Simulation summary

r2SCAN gives Cu4Au2Ga in Cmmm an electron occupation of the 4p subshell per gallium atom of 2.7 and a barycentre of the filled part of the Ga 4p band referenced to the Fermi energy of -4.40 eV. r²SCAN+U predicts that Li4MnV3(PO4)4 in Pm has a Mn magnetic moment of 4.24 μB. r²SCAN+U gives SrLaCrSnO6 in Pc a Cr magnetic moment of 2.43 μB. r²SCAN+rVV10 gives RbKThBr6 in P-31c a NN Th–Br separation of 2.84 angstrom, a NN K–Br separation of 3.26 angstrom and a NN Rb–Br separation of 3.39 angstrom. r2SCAN predicts that Mg6PdAu5 in Immm has a bulk modulus K of 95 GPa. r²SCAN+U gives Cs3NpO2Cl4 in C2/c a magnetic moment of 0.2 Bohr magnetons per atom. r²SCAN+rVV10 predicts that Cs3CdGe2Br9 in P-3m1 has an average volume per atom of 33 A^3/atom. r2SCAN gives La2IrZn2 in C2/m an average Bader charge of La of 1.34 e, an average Bader charge of Ir of -1.63 e and an average Bader charge of Zn of -0.52 e. r²SCAN+rVV10 gives Sr2Sn2AsP in P4mm a barycentre of the filled part of the As 4p band referenced to the Fermi energy of -1.98 eV, an electron occupation of the 3p subshell per phosphorus atom of 4.5 and a barycentre of the filled part of the P 3p band referenced to the Fermi energy of -2.02 eV. r²SCAN+U predicts that double perovskite Sr2FeIrO6 in P21/c has a theoretical density of 7.08 g/cm^3. r2SCAN predicts that MoRu3 in Pmmn has an interband ε_2 at 0.5 eV of 110, an interband ε_2 at 0.75 eV of 64, an interband ε_2 at 1 eV of 54, an interband ε_2 at 1.25 eV of 48, an interband ε_2 at 1.5 eV of 46 and an interband ε_2 at 2 eV of 40. r²SCAN+rVV10 gives Cs2Y2PuS6 in C2/m an average Bader charge of Cs of 0.82 e, an average Bader charge of Y of 2.03 e, an average Bader charge of Pu of 1.98 e and an average Bader charge of S of -1.28 e. r2SCAN gives SrCu2O3 in Cmmm a magnetic moment of 0.0 Bohr magnetons per atom. r2SCAN predicts that Rb2SiF6 in Fm-3m has an average QTAIM atomic volume of Rb of 25.0 Å3, an average QTAIM atomic volume of Si of 2.3 Å3 and an average QTAIM atomic volume of F of 15.1 Å3. r²SCAN+rVV10 gives La2Sc2Bi2P in I4/mmm a Re(ε) at 633 nm of 6.7 and an imaginary part of the dielectric function at 633 nm of 9.8. r2SCAN gives Ti8CrSb2 in Immm a DOS(E_F) (with SOC) of 0.66 per eV per atom.